Relaxed structures from a DFT study of the reaction MoF6* → MoF5* + F* on Mo(321) precovered with 10.8 NH per nm²

They can include metastable forms and reference structures, such as a clean host or a free molecule. Learned potentials proposed many of the starting structures, and made any amorphous part.

A slab (H12Mo66N12), relaxed in rev-vdW-DF2 with the first 30 atoms held:
90
Lattice="9.9571 0 0 -1.9914 11.1768 0 0 0 25" pbc="T T F"
Mo 0 0 6
Mo 7.966 1.863 6
Mo 5.974 3.726 6
Mo 3.983 5.588 6
Mo 1.991 7.451 6
Mo 0 9.314 6
Mo 2.987 0.532 6.841
Mo 0.996 2.395 6.841
Mo 8.961 4.258 6.841
Mo 6.97 6.121 6.841
Mo 4.978 7.983 6.841
Mo 2.987 9.846 6.841
Mo 5.974 1.065 7.683
Mo 3.983 2.927 7.683
Mo 1.991 4.79 7.683
Mo 0 6.653 7.683
Mo 7.966 8.516 7.683
Mo 5.974 10.379 7.683
Mo 8.961 1.597 8.525
Mo 6.97 3.46 8.525
Mo 4.978 5.322 8.525
Mo 2.987 7.185 8.525
Mo 0.996 9.048 8.525
Mo -0.996 10.911 8.525
Mo 3.983 0.266 9.366
Mo 1.991 2.129 9.366
Mo 0 3.992 9.366
Mo 7.966 5.854 9.366
Mo 5.974 7.717 9.366
Mo 3.983 9.58 9.366
Mo 6.958 0.794 10.17
Mo 4.962 2.675 10.183
Mo 2.964 4.537 10.222
Mo 0.995 6.39 10.194
Mo -0.997 8.24 10.207
Mo 6.983 10.115 10.188
Mo 0.011 1.32 11.05
Mo 7.94 3.187 10.989
Mo 5.975 5.033 11.043
Mo 2.018 8.773 11.031
Mo 3.992 6.888 11.09
Mo 0.025 10.653 11.076
Mo 5.006 0.031 11.877
Mo 2.986 1.886 11.948
Mo 1.008 3.766 11.902
Mo 8.958 5.556 11.918
Mo 5.006 9.298 11.887
Mo 7.005 7.465 11.982
Mo 0.126 7.973 12.697
Mo 8.062 0.403 12.79
Mo 6.041 2.35 12.777
Mo 4.052 4.206 12.808
Mo 8.049 9.788 12.765
Mo 1.919 6.093 12.867
Mo 8.745 2.837 13.414
Mo 4.871 6.678 13.541
Mo 0.971 1.287 13.631
Mo 6.87 4.892 13.634
Mo 3.037 8.716 13.573
Mo 0.981 10.391 13.571
N -0.625 9.183 14.25
Mo 3.794 11.091 14.232
N 7.282 1.594 14.311
N 5.308 3.496 14.319
N 3.241 5.389 14.335
N 7.173 10.751 14.325
N 0.478 6.812 14.429
Mo 5.847 9.092 14.449
Mo 3.798 1.712 14.465
Mo -0.264 4.894 14.517
Mo 8.212 7.24 14.464
Mo 1.975 3.694 14.579
N 2.297 0.457 15.055
N 0.145 2.756 15.062
N 4.264 7.92 15.07
H 0.92 7.284 15.232
H 7.245 1.66 15.343
H 5.207 3.545 15.347
H 3.456 5.573 15.328
H -0.726 9.332 15.265
H 7.416 11.086 15.267
N 7.847 5.455 15.433
N 7.073 8.203 15.796
H 2.08 0.28 16.044
H -0.093 2.417 16.006
N 3.043 2.899 16.004
H 3.985 7.715 16.037
H 7.443 5.357 16.373
H 6.642 7.666 16.563
H 2.823 2.607 16.964
